First-principles data

Within PBEsol, Li2BiSbO6 [R3] (+0.8% biaxial strain in the (0001) plane) is found to have a theoretical E_g^dir of 1.797 eV.
GeSiN2O [P21] (+2% uniaxial strain along [010]) was studied in GW (G0W0 from PBEsol), where its theoretical band-gap energy equals 5.7 eV.
Within PBEsol, LaRu3GeSi [P6/mmm] is found to have a cell volume per atom of 17 Å³/atom.
Within PBE+D3(BJ), W2Mo2S5Se3 [Cm] is found to have a hole effective mass m_h* harmonically averaged over directions of 0.769 m0.
cubic PbTiO3 [Pm-3m] was studied in HSEsol, where its theoretical E_g^dir equals 2.722 eV.
Within MACE-MPA-0 (machine-learned potential), GdAuSb2 [P4/nmm] is found to have a polycrystalline shear modulus in the Voigt-Reuss-Hill approximation of 31.44 GPa, a Young's modulus (Voigt–Reuss–Hill average) of 82.14 GPa, a C11 of 107.8 GPa, a C12 of 52.28 GPa, a C13 of 57.47 GPa and a C33 of 87.99 GPa.
Lu2V3Cu9P7 [Pm] was studied in PBE, where its cell volume per atom equals 14 Å³/atom.
SnSiO4 [Cmmm] (Pm order with 67% unlike pairs) was studied in PBEsol, where its density ρ equals 5.871 g cm⁻³ and its avg. NN distance r_NN equals 1.838 angstrom.
Within PBE+D3, GeSi2O6 [C2] (-4.5% biaxial strain in the (001) plane) is found to have a theoretical band-gap energy of 4.8 eV.
Within r2SCAN, cubic perovskite SrWO3 is found to have a density of electronic states g(E) within roughly 0.2 eV on either side of the Fermi level of 0.326 states/eV per atom, a polycrystalline shear modulus in the Voigt-Reuss-Hill approximation of 83.62 GPa, a Young's modulus (Voigt–Reuss–Hill average) of 221.7 GPa, a C11 of 411.8 GPa, a C12 of 111.8 GPa and a C44 of 55.35 GPa.
Al4TeSe2S [P3] (+2% biaxial strain in the (0001) plane) was studied in PET-OMat-S+D3(BJ) (machine-learned potential), where its cell volume per atom equals 26 Å³/atom.
Within MACE-MPA-0 (machine-learned potential), R8 germanium [R-3] is found to have a speed of sound (shear waves, polycrystal) of 2.369 km s⁻¹ and a Debye temperature Θ_D from the average sound velocity of 282.7 K. Experiment gives Ge (Fd-3m) a transverse speed of sound of 3.1 km/s (293 K). Experiment gives Ge (phase not stated) a Debye temperature of 366 K (1 to 4 K, calorimetric).